First-principles data

[DFT-HSE06] hexagonal GaN, Cu substitutional on Ga, charge -1, spin 1/2, about Cs symmetry, nucleus: Ga with 4 N at 1.92 to 1.96 Å, 3.17 Å from the atom with the most spin, mean of 3 alike (remark: the isotropic part lacks core polarization): gallium-69 contact hyperfine constant = 15.3 MHz, b(⁶⁹Ga) (axial hf term, A∥ = a + 2b) = 2.10 MHz
[RPA@PBEsol//r²SCAN+rVV10] Mo(CO)6 adsorbed on bare monoclinic HfO2(-111), coverage 0.76 per nm², intact (remark: not checked against measurements): adsorption energy, defined as E(adsorbate/surface) − E(surface) − E(free adsorbate) = -1.03 eV
[DFT-r2SCAN] P-doped Ge (Fd-3m, 8.1×10²⁰ cm⁻³, 1.85 at.% substitutional P), periodic array of neutral dopants, at the undoped r2SCAN lattice, no spin-orbit coupling, conduction band edge taken at L (remark: the same calculation in HSE06 missed its lab check; the sampled k-points may miss some valleys): blue shift of the absorption edge of the undoped host at the same electron concentration in jellium = 0.513 eV, optical effective mass of the undoped host with the same number of electrons added in a jellium background = 0.176 m_0, unscreened plasma energy E_p of the undoped host with an equal conduction-electron density on a uniform positive background = 2.52 eV
[r²SCAN+rVV10] α-cristobalite SiO2(101) with 4.9 single silanols per nm², etch step (*O)2Si(OH)2 + HF(g) → (*O)SiF(OH)2 + *OH (HF breaking the Si-O back bond; once the site has reacted with 1 H2O), 1.63 nm² cell (remark: charges from the smooth valence density): total QTAIM charge of the gas-derived atoms at the transition state = -0.11 e, summed Bader partial charge of the atoms supplied by the gas (after reaction, before product desorption) = -0.16 e